- Sc2TeI4 (space group Im-3m, no. 229): r2SCAN+rVV10 computed VBM–CBM gap 1.60 eV
- AlBa3LiSb2Se2 (space group P2/m, no. 10): r²SCAN formation energy from the elements -1.52 eV per atom
- Nb2BC (space group Cmcm, no. 63): GGA-PBEsol crystallographic density Dx 7.67 g/cc, E_hull (compound itself excluded from the hull) 30 meV per atom, DOS(EF) 0.35 per eV per atom
- PtNi (0001) (space group R-3m, no. 166): r²SCAN r²SCAN adsorption energy E_ads of molecularly adsorbed H2O -0.67 eV
- TiCaSrGeO6 (space group I-4, no. 82): HSE computed minimum direct energy gap 4.64 eV, computed E_gap with SO coupling 4.63 eV, crystallographic density Dx 5.17 g/cc, E_hull (compound itself excluded from the hull) 49 meV per atom
- PrCsBr4 (space group P4/nbm, no. 125): r2SCAN+rVV10 (remark: or more) mh* along the heaviest direction 50 m_e
- Ca2MgPd13Si2 (space group P4/mmm): r²SCAN volume per atom 16.1 Å³/atom
- Zr2KO2N (space group P6_3mc, no. 186): GGA-PBEsol formation energy from the elements -2.38 eV per atom
- TlPd2H (space group I-4m2, no. 119): r2SCAN+rVV10 net magnetic moment μ 0.00 μ_B/atom
- In2C3N6 (space group P321, no. 150): HSE computed VBM–CBM gap 2.87 eV
- Zn3Ru (space group P6_3/mmc, no. 194): r²SCAN crystallographic density Dx 9.21 g/cc, E_hull (compound itself excluded from the hull) 39 meV per atom, cohesion energy 2.81 eV per atom, DOS(EF) 0.39 per eV per atom
- Mg2SeS (space group P6_3/mmc, no. 194), lithium substitutional on magnesium: the study of a defect (r2SCAN, against HSE06's band edges, with one trapped carrier's self-interaction removed) mid-gap defect formation energy in the most favourable chemical-potential limit -0.57 eV
- Bi2OS2 (space group Cmcm, no. 63): r2SCAN+D4 net magnetic moment μ 0.00 μ_B/atom
- ZnMgO2 (space group Pmmn, no. 59): r²SCAN net magnetic moment μ 0.00 μ_B/atom
- Ga5NaS8 (space group Cmc2_1, no. 36): r2SCAN+rVV10 crystallographic density Dx 3.38 g/cc, E_hull (compound itself excluded from the hull) 21 meV per atom, cohesion energy 3.82 eV per atom
- Fe2Pt (space group I4/mmm), elements: metals: r²SCAN E_form of the lowest-energy stoichiometric antisite pair 0.12 eV
- Zr5Hf3N2 (space group Ibam, no. 72): r²SCAN G-modulus 50 GPa, E-modulus 132 GPa
- Ca2FeAlO5 (space group Pmc21): r2SCAN+U crystallographic density Dx 3.85 g/cc, E_hull (compound itself excluded from the hull) 21 meV per atom [experiment: Ca2FeAlO5 (Ima2): density = 3.747 g/cm³ (X-ray density)]
- CaPt2Ga2 (space group I4/mmm): r²SCAN formation energy from the elements -0.89 eV per atom
- BeCN2 (space group P-3c1, no. 165): r²SCAN volume per atom 11.7 Å³/atom
- ScKTe2 (space group P6_3/mmc, no. 194): r²SCAN formation energy from the elements -1.48 eV per atom
- Mg10GdLiSe12 (space group P3m1, no. 156): r²SCAN (remark: the magnetic order is undecided) maximum atomic magnetic moment μ_max 3.00 Bohr magnetons, saturation magnetization 0.07 T
- LaRu2ZnP (space group P4/nmm): r²SCAN bulk modulus B 151 GPa
- Ga4AlN5 (space group P-4m2): r²SCAN optical dielectric constant 5.19 [experiment: Al0.2Ga0.8N (alloy, P63mc): electronic permittivity = 4.77 (film, in the basal plane, infrared reflectance fit)]
- LaSr4AsSe4 (space group P4_2/m, no. 84), neutral selenium-site vacancy, Se-rich conditions: r2SCAN+rVV10 E_f 4.96 eV
- CuBe2AlS4 (space group Pmn21), P on S's site: the study of a defect (r2SCAN, against HSE06's band edges) mid-gap defect formation energy in the most favourable chemical-potential limit 0.73 eV
- Al9Ir2Cs (space group P6/mmm, no. 191): r²SCAN formation energy from the elements -0.48 eV per atom
- CsAgZrS3 (space group P21/m): an optimally tuned hybrid (PBE-based) tuned short-range exact-exchange admixture 23.0 %, spatial spread of the Wannier orbital on which the hybrid functional is tuned 2.59 Å²
- Be3Rh4 (space group I4/mmm, no. 139): DFT-LDA bulk modulus B 256 GPa
- CuCeCs2F6 (space group Fm-3m, no. 225): r2SCAN+U (remark: the magnetic order is undecided) net magnetic moment μ 0.10 μ_B/atom
- Ti2PTe2 (space group P-3m1, no. 164): r2SCAN+rVV10 formation energy from the elements -1.04 eV per atom
- Zr3Te (110) (space group I-4, no. 82): r²SCAN work function 3.22 eV